DFT results

## the gas-phase dissociative electron attachment e⁻ + AlMe(CF3) → Al(CF3)⁻ + CH3
ωB97M-V//ωB97X-D3(BJ) results
remark: not checked against measurements
thermochemical threshold energy at 0 K: 1.20 eV

## gas-phase DI channel e⁻ + MoH(CO)3 → 2e⁻ + Mo(CO)3⁺ + H
ωB97M-V//ωB97X-D3(BJ) results
remark: not checked against measurements
thermochemical threshold energy at 0 K: 9.57 eV

## the gas-phase dissociative electron attachment e⁻ + Ta(NEtMe) → Ta⁻ + NEtMe
ωB97M-V//ωB97X-D3(BJ) results
remark: not checked against measurements; an atom's spin-orbit lowering may be too small
thermochemical threshold energy at 0 K: 3.59 eV

## dissociative ionization of gaseous HONO into N(OH) + O⁺ + 2 e⁻ by electron impact, parent molecule: nitrous acid
ωB97M-V//ωB97X-D3(BJ) results
thermochemical threshold energy at 0 K: 19.27 eV

## gas-phase dissociative ionization e⁻ + Te(tBu)2 → Te(tBu) + tBu⁺ + 2 e⁻
PBE0-D3(BJ)//ωB97X-D3(BJ) results
remark: not checked against measurements
thermochemical threshold energy at 0 K: 8.56 eV

## gas-phase dissociative ionization e⁻ + AlMe2(SMe) → AlMe2⁺ + SMe + 2 e⁻
ωB97M-V//ωB97X-D3(BJ) results
remark: not checked against measurements
thermochemical threshold energy at 0 K: 10.00 eV

## gas-phase ion-pair formation e⁻ + BMeBr → BMe⁺ + Br⁻ + e⁻
B2GP-PLYP-D3(BJ)//ωB97X-D3(BJ) results
remark: not checked against measurements
thermochemical threshold energy at 0 K: 8.72 eV

## the gas-phase ion-pair formation e⁻ + AlMe(dmae) → Al(dmae)⁺ + CH3⁻ + e⁻, dmae: 2-dimethylaminoethoxo
r²SCAN-D4//ωB97X-D3(BJ) results
remark: not checked against measurements
thermochemical threshold energy at 0 K: 8.58 eV

## dissociative ionization of gaseous SiClBrI into SiClI + Br⁺ + 2 e⁻ by electron impact
CCSD(T)//ωB97X-D3(BJ) results
remark: not checked against measurements
thermochemical threshold energy at 0 K: 13.82 eV

## gas-phase ion-pair formation e⁻ + AsH(tBu) → As(tBu)⁺ (rearranged) + H⁻ + e⁻
CCSD(T)//ωB97X-D3(BJ) results
remark: not checked against measurements
thermochemical threshold energy at 0 K: 10.10 eV

## gas-phase dissociative ionization e⁻ + GaH2(NMe3) → GaH2⁺ + NMe3 + 2 e⁻
r²SCAN-D4//ωB97X-D3(BJ) results
remark: not checked against measurements
thermochemical threshold energy at 0 K: 8.14 eV

## I⁻ formation from gaseous SiFClI2 by electron-induced ion-pair dissociation, leaving SiFClI⁺
ωB97M-V//ωB97X-D3(BJ) results
remark: not checked against measurements
thermochemical threshold energy at 0 K: 7.89 eV

## gas-phase dissociative electron attachment e⁻ + PhCF3 → Ph⁻ + CF3, parent molecule: trifluoromethylbenzene
r²SCAN-D4//ωB97X-D3(BJ) results
remark: not checked against measurements
thermochemical threshold energy at 0 K: 3.50 eV

## the gas-phase dissociative ionization e⁻ + MnCp2 → MnCp⁺ + Cp + 2 e⁻
PBE0-D3(BJ)//ωB97X-D3(BJ) results
remark: not checked against measurements; a ground state's spin is unsure
thermochemical threshold energy at 0 K: 9.22 eV

## gas-phase ion-pair formation e⁻ + MeOCH2CH2OMe → CH3OCH2CH2OCH2⁺ (rearranged) + H⁻ + e⁻, parent molecule: 1,2-dimethoxyethane
CCSD(T)//ωB97X-D3(BJ) results
remark: not checked against measurements
thermochemical threshold energy at 0 K: 9.52 eV

## gas-phase dissociative ionization e⁻ + Ti(SiMe3)Cl3 → TiCl3 + SiMe3⁺ + 2 e⁻
ωB97M-V//ωB97X-D3(BJ) results
remark: not checked against measurements
thermochemical threshold energy at 0 K: 7.94 eV

## the gas-phase dissociative ionization e⁻ + AsFCl2 → AsFCl + Cl⁺ + 2 e⁻
r²SCAN-D4//ωB97X-D3(BJ) results
remark: not checked against measurements
thermochemical threshold energy at 0 K: 16.37 eV

## the gas-phase dissociative electron attachment e⁻ + GeEt2 → GeEt⁻ + C2H5
ωB97M-V//ωB97X-D3(BJ) results
remark: not checked against measurements
thermochemical threshold energy at 0 K: 1.78 eV

## gas-phase dissociative ionization e⁻ + ScCl3(OMe2) → ScCl3 + Me2O⁺ + 2 e⁻
B2GP-PLYP-D3(BJ)//ωB97X-D3(BJ) results
remark: not checked against measurements
thermochemical threshold energy at 0 K: 11.42 eV

## the gas-phase dissociative ionization e⁻ + HfCl4(NMe3) → HfCl4⁺ + NMe3 + 2 e⁻
PBE0-D3(BJ)//ωB97X-D3(BJ) results
remark: not checked against measurements
thermochemical threshold energy at 0 K: 12.25 eV

## dissociative electron attachment to gas-phase InCl2I yielding InCl2⁻ + I
B2GP-PLYP-D3(BJ)//ωB97X-D3(BJ) results
remark: not checked against measurements
thermochemical threshold energy at 0 K: -0.70 eV

## gas-phase ion-pair formation e⁻ + InMe(NMe3) → InMe⁻ + NMe3⁺ + e⁻
ωB97M-V//ωB97X-D3(BJ) results
remark: not checked against measurements
thermochemical threshold energy at 0 K: 8.09 eV

## the gas-phase dissociative electron attachment e⁻ + PdBr2 → PdBr⁻ + Br
ωB97M-V//ωB97X-D3(BJ) results
remark: not checked against measurements
thermochemical threshold energy at 0 K: -0.50 eV

## gas-phase dissociative electron attachment e⁻ + Si(OH)2(OMe) → Si(OH)2 + OCH3⁻
r²SCAN-D4//ωB97X-D3(BJ) results
remark: not checked against measurements
thermochemical threshold energy at 0 K: 1.54 eV